Simulation summary

Crystal	Space group	Case	Theory	Result
TiSSe	I2<sub>1</sub>2<sub>1</sub>2<sub>1</sub>, No. 24	-1% uniaxial strain along [010]	PET-MAD-S 1.6+D3(BJ) (machine-learned potential)	E<sub>strain</sub> 0.150 meV atom⁻¹; uniaxial tensile stress (negative in compression) -0.184 GPa
Pt<sub>2</sub>Pd<sub>5</sub>	C2/m, No. 12	-1% biaxial strain in the (001) plane	r2SCAN	mean atomic volume 15 Å3/atom
Ru2PtNiN	P4/mmm	at 10 GPa	SevenNet-0 (machine-learned potential)	single-crystal elastic constant C11 502.4 GPa; single-crystal elastic constant C12 304.3 GPa; single-crystal elastic constant C13 216.1 GPa; single-crystal elastic constant C33 380.6 GPa; single-crystal elastic constant C44 2.13 GPa
Ta5WRu4	P4/mmm	-	HSEsol	mean atomic volume 16 Å3/atom